r²SCAN + spin-orbit coupling gives Pb₂Bi₂Se₅ (P3̄m1, trigonal) (remark: The undoped crystal's own electrons and holes change the coefficient by 10 μV/K or more up to 10¹⁸ per cm³ at 300 K, up to 10¹⁹ at 600 K and up to 10²⁰ at 900 K, and the second set's often at heavier doping and lower temperature too. Those values hang on the gap, and on giving electrons and holes the same relaxation time. r2SCAN usually makes a gap too narrow. HSE06 gives these bands a gap of 0.30 eV) a undoped carriers of each sign (300 K) of 8.8e+16 per cm³, a undoped carriers of each sign (600 K) of 2.7e+18 per cm³ and a undoped carriers of each sign (900 K) of 1.4e+19 per cm³. HSE06 + spin-orbit coupling predicts that MgHgSe₂ (Pmn2₁, orthorhombic) has a undoped carriers of each sign (900 K) of 8.4e+15 per cm³. r²SCAN + spin-orbit coupling predicts that orthorhombic GeS (Pnma, orthorhombic) has a undoped carriers of each sign (600 K) of 2.9e+14 per cm³ and a undoped carriers of each sign (900 K) of 4.6e+16 per cm³. r²SCAN + spin-orbit coupling predicts that pyrite-type PbO2 (Pa-3) (remark: The undoped crystal's own electrons and holes change the coefficient by 10 μV/K or more up to 10²¹ per cm³ at 300 K, up to 10²¹ at 600 K and up to 10²¹ at 900 K, and the second set's often at heavier doping and lower temperature too. Those values, of which some even have their sign reversed, hang on the overlap, and on giving electrons and holes the same relaxation time. r2SCAN can close a real gap. HSE06 gives these bands no gap) has a undoped carriers of each sign (300 K) of 5.4e+19 per cm³, a undoped carriers of each sign (600 K) of 1.2e+20 per cm³ and a undoped carriers of each sign (900 K) of 1.9e+20 per cm³. HSE06 + spin-orbit coupling gives MgZrPt₂Sb₂ (I4̄2d, tetragonal) a undoped carriers of each sign (300 K) of 3.8e+14 per cm³, a undoped carriers of each sign (600 K) of 1.4e+17 per cm³ and a undoped carriers of each sign (900 K) of 1.6e+18 per cm³. r²SCAN + spin-orbit coupling predicts that Pd2OF2 (I41/amd) (remark: The undoped crystal's own electrons and holes change the coefficient by 10 μV/K or more up to 10¹⁹ per cm³ at 900 K, and the second set's often at heavier doping and lower temperature too. Those values, of which some even have their sign reversed, hang on the gap, and on giving electrons and holes the same relaxation time. r2SCAN usually makes a gap too narrow. HSE06 gives these bands a gap of 2.87 eV; The holes are so heavy that they may hop rather than move in bands, which the calculation assumes) has a undoped carriers of each sign (600 K) of 1.7e+16 per cm³ and a undoped carriers of each sign (900 K) of 1.3e+18 per cm³. HSE06 + spin-orbit coupling predicts that BaHgSn (P6₃/mmc, hexagonal) has a undoped carriers of each sign (300 K) of 3.6e+19 per cm³, a undoped carriers of each sign (600 K) of 6.2e+19 per cm³ and a undoped carriers of each sign (900 K) of 1e+20 per cm³. HSE06 + spin-orbit coupling gives erlichmanite (OsS₂) a undoped carriers of each sign (600 K) of 1.6e+17 per cm³ and a undoped carriers of each sign (900 K) of 2.7e+18 per cm³. r²SCAN + spin-orbit coupling gives MgOs3B4 (Cmcm) (remark: The undoped crystal's own electrons and holes change the coefficient by 10 μV/K or more up to 10²¹ per cm³ at 300 K, up to 10²¹ at 600 K and up to 10²¹ at 900 K, and the second set's often at heavier doping and lower temperature too. Those values, of which some even have their sign reversed, hang on the overlap, and on giving electrons and holes the same relaxation time. r2SCAN can close a real gap. HSE06 gives these bands no gap) a undoped carriers of each sign (300 K) of 6.1e+21 per cm³, a undoped carriers of each sign (600 K) of 6.1e+21 per cm³ and a undoped carriers of each sign (900 K) of 6.2e+21 per cm³. r²SCAN + spin-orbit coupling gives Ag₆TaVS₈ (P4̄m2, tetragonal) (remark: The undoped crystal's own electrons and holes change the coefficient by 10 μV/K or more up to 10¹⁸ per cm³ at 900 K, and the second set's often at heavier doping and lower temperature too. Those values hang on the gap, and on giving electrons and holes the same relaxation time. r2SCAN usually makes a gap too narrow. HSE06 gives these bands a gap of 1.84 eV) a undoped carriers of each sign (600 K) of 3.4e+16 per cm³ and a undoped carriers of each sign (900 K) of 1.5e+18 per cm³. HSE06 + spin-orbit coupling gives Ta₂PdSe₂S₄ (C2/m, monoclinic) a undoped carriers of each sign (300 K) of 1.7e+20 per cm³, a undoped carriers of each sign (600 K) of 2.2e+20 per cm³ and a undoped carriers of each sign (900 K) of 2.8e+20 per cm³. HSE06 + spin-orbit coupling gives Ca₄Sb₂Te (I4̄2d, tetragonal) a undoped carriers of each sign (900 K) of 5.7e+15 per cm³. r²SCAN + spin-orbit coupling predicts that Ca₃Cu₂Zn₂As₄ (P3̄m1, trigonal) (remark: The undoped crystal's own electrons and holes change the coefficient by 10 μV/K or more up to 10¹⁸ per cm³ at 300 K, up to 10¹⁹ at 600 K and up to 10²⁰ at 900 K, and the second set's often at heavier doping and lower temperature too. Those values hang on the gap, and on giving electrons and holes the same relaxation time. r2SCAN usually makes a gap too narrow. HSE06 gives these bands a gap of 0.61 eV) has a undoped carriers of each sign (300 K) of 2.2e+17 per cm³, a undoped carriers of each sign (600 K) of 5.2e+18 per cm³ and a undoped carriers of each sign (900 K) of 2.2e+19 per cm³. r²SCAN + spin-orbit coupling predicts that Ag₂GaAlO₄ (P3̄m1, trigonal) has a undoped carriers of each sign (900 K) of 2.7e+16 per cm³. r²SCAN + spin-orbit coupling predicts that KHgAs (P63/mmc) (remark: The undoped crystal's own electrons and holes change the coefficient by 10 μV/K or more up to 10²⁰ per cm³ at 300 K, up to 10²⁰ at 600 K and up to 10²⁰ at 900 K, and the second set's often at heavier doping and lower temperature too. Those values, of which some even have their sign reversed, hang on the gap, and on giving electrons and holes the same relaxation time. r2SCAN usually makes a gap too narrow. HSE06 gives these bands a gap of 0.18 eV) has a undoped carriers of each sign (300 K) of 7.3e+18 per cm³, a undoped carriers of each sign (600 K) of 2.4e+19 per cm³ and a undoped carriers of each sign (900 K) of 4.8e+19 per cm³. HSE06 + spin-orbit coupling predicts that Ga₇AlAs₈ (F4̄3m, cubic) has a undoped carriers of each sign (900 K) of 2.4e+15 per cm³. HSE06 + spin-orbit coupling gives As5Te7I (Cm) a undoped carriers of each sign (300 K) of 3.7e+14 per cm³, a undoped carriers of each sign (600 K) of 3.7e+17 per cm³ and a undoped carriers of each sign (900 K) of 4.8e+18 per cm³. HSE06 + spin-orbit coupling gives Th2Re2Si2C (C2/m) a undoped carriers of each sign (300 K) of 2.8e+20 per cm³, a undoped carriers of each sign (600 K) of 3.6e+20 per cm³ and a undoped carriers of each sign (900 K) of 4.9e+20 per cm³. HSE06 + spin-orbit coupling predicts that ZrPdSi (Pnma, orthorhombic) has a undoped carriers of each sign (300 K) of 1.2e+20 per cm³, a undoped carriers of each sign (600 K) of 1.7e+20 per cm³ and a undoped carriers of each sign (900 K) of 2.6e+20 per cm³. HSE06 + spin-orbit coupling predicts that NiPd₃S₄ (P4₂/m, tetragonal) has a undoped carriers of each sign (600 K) of 3e+15 per cm³ and a undoped carriers of each sign (900 K) of 2.2e+17 per cm³. HSE06 + spin-orbit coupling gives CaBiO₃ (P2₁/c, monoclinic) a undoped carriers of each sign (900 K) of 2.1e+16 per cm³. r²SCAN + spin-orbit coupling predicts that HgCd₃S₄ (Pmn2₁, orthorhombic) has a undoped carriers of each sign (900 K) of 2.6e+16 per cm³. HSE06 + spin-orbit coupling predicts that SrZn₂P₂ (P3̄m1, trigonal) has a undoped carriers of each sign (900 K) of 1.1e+16 per cm³. r²SCAN + spin-orbit coupling predicts that ZnSe (R3m, rhombohedral) has a undoped carriers of each sign (900 K) of 3.2e+14 per cm³.